Calculated properties

Task: estimate the PBEsol result for a neutral In vacancy (site 2 of 6) in In8P7As (Amm2) (32-atom cell, from the pure elements).
Answer: E$_{form}$ 4.11 eV

Task: estimate the SOGGA result for a neutral Mn-on-Au antisite (site 1 of 4) in Mn2Au9Ag (P4/mmm) (24-atom cell, from the pure elements) (remark: not the ground state; doubtful: it includes the strain energy of another functional's geometry).
Answer: E$_{form}$ 0.17 eV

Task: estimate the r²SCAN result for Au$_{In}$ (q = 0) in SrAu$_{4}$ZnIn (I$\bar{4}$m2) (28-atom cell, from the pure elements).
Answer: E$_{form}$ 0.23 eV

Q: What does HSE06 give for Ta$_{Ru}$ (q = 0) (site 3 of 3) in Ta$_{5}$NbW$_{3}$Ru$_{3}$ (Pm) (24-atom cell, from the pure elements) (remark: doubtful: it includes the strain energy of another functional's geometry)?
A: The E$_{form}$ is 1.45 eV.

Q: What does rVV10 give for H$_{i}$ (q = 0) in HfSn$_{4}$S$_{3}$Se$_{7}$ (P3m1) (45-atom cell, from the pure elements)?
A: The E$_{form}$ is 0.57 eV.

Q: What does HSE06 give for V$_{Ni}$ (q = 0) (site 5 of 7) in CoNi$_{7}$Ge$_{4}$ (Pm) (24-atom cell, from the pure elements) (remark: doubtful: it includes the strain energy of another functional's geometry)?
A: The E$_{form}$ is 0.79 eV.

Q: What does HSE06 give for V$_{Zn}$ (q = 0) in LaAg$_{3}$Zn$_{2}$ (P6/mmm) (36-atom cell, from the pure elements) (remark: doubtful: it includes the strain energy of another functional's geometry)?
A: The E$_{form}$ is 0.97 eV.

Q: What does r²SCAN give for a neutral Cu vacancy (8-fold site) in MgLa2Cu3Zn4 (P-4m2) (30-atom cell, from the pure elements)?
A: The E$_{form}$ is 0.79 eV.

Task: estimate the PBEsol result for V$_{Zr}$ (q = 0) (site 1 of 2) in Zr$_{2}$TiMo$_{3}$N$_{6}$ (P312) (36-atom cell, from the pure elements).
Answer: E$_{form}$ 3.40 eV

Task: estimate the r²SCAN result for V$_{Rh}$ (q = 0) in LaRh$_{2}$B$_{2}$N (I4/mmm) (30-atom cell, from the pure elements).
Answer: E$_{form}$ 2.93 eV

Task: estimate the PBEsol result for Rh$_{i}$ (q = 0) in BaRhO$_{6}$I (P312) (27-atom cell, from the pure elements).
Answer: E$_{form}$ 2.86 eV

Task: estimate the HSE06 result for V$_{Y}$ (q = 0) (site 3 of 3) in Y$_{5}$HfN$_{6}$ (C2/m) (36-atom cell, from the pure elements) (remark: doubtful: it includes the strain energy of another functional's geometry).
Answer: E$_{form}$ 5.12 eV

Task: estimate the r²SCAN result for La$_{Ga}$ (q = 0) in La$_{2}$Cu$_{3}$Ga (Fmmm) (36-atom cell, from the pure elements).
Answer: E$_{form}$ 2.00 eV

Task: estimate the r²SCAN+SOC result for a neutral Sn-on-Hf antisite (site 1 of 2) in Hf2TaSnS8 (P3m1) (48-atom cell, from the pure elements) (remark: doubtful: it includes the strain energy of another functional's geometry).
Answer: E$_{form}$ 4.50 eV

Task: estimate the PET-OMat-S (machine-learned potential) result for Li$_{i}$ (q = 0) in Hf$_{2}$ZrNb$_{2}$S$_{10}$ (P3m1) (45-atom cell, from the pure elements) (remark: doubtful: it includes the strain energy of another functional's geometry).
Answer: E$_{form}$ -1.90 eV

Q: What does HSE06 give for V$_{Ca}$ (q = 0) in BaCaCuBiO$_{5}$ (P4mm) (36-atom cell, from the pure elements) (remark: doubtful: it includes the strain energy of another functional's geometry)?
A: The E$_{form}$ is 6.69 eV.